PBE+D3(BJ) run on Pt4SSe4Te3 (space group P3m1), +1.5% biaxial strain in the (0001) plane (remark: doubtful: the average over energy may be far from the value at the Fermi level itself, and can even change the other way) finished: mean density of states in a window of roughly ±0.4 eV centred on E_F = 0.319 states/eV per atom
LDA run on Si3C2Ge (space group P3m1) finished: mean density of states in a window of roughly ±0.4 eV centred on E_F = 0.170 states/eV per atom
r²SCAN+D3(BJ) run on LiAuSb (space group P4222) finished: mean density of states in a window of roughly ±0.4 eV centred on E_F = 0.382 states/eV per atom, relative energy E_rel (reference: F-43m ordering) = 102.3 meV per atom
PBE run on alpha-bismuth (remark: doubtful) finished: mean density of states in a window of roughly ±0.4 eV centred on E_F = 0.188 states/eV per atom
PBE run on CoNi4Si10 (space group I4/mmm), +1% biaxial strain in the (001) plane finished: mean density of states in a window of roughly ±0.4 eV centred on E_F = 0.252 states/eV per atom, E_strained − E_unstrained = 1.044 meV per atom
r²SCAN+rVV10 run on W2GeSiO8 (space group Pmmm) (remark: doubtful) finished: mean density of states in a window of roughly ±0.4 eV centred on E_F = 0.318 states/eV per atom
vdW-DF-C09 run on TaNbO4 (space group Pmmm), -2.4% uniaxial strain along [010] finished: mean density of states in a window of roughly ±0.4 eV centred on E_F = 0.457 states/eV per atom
PBEsol run on MnFe2Pt4Ni5 (space group P4mm) finished: mean density of states in a window of roughly ±0.4 eV centred on E_F = 0.905 states/eV per atom, spin polarisation in the vicinity of the Fermi level = -33.08 %, largest atomic spin magnetic moment = 3.434 μ_B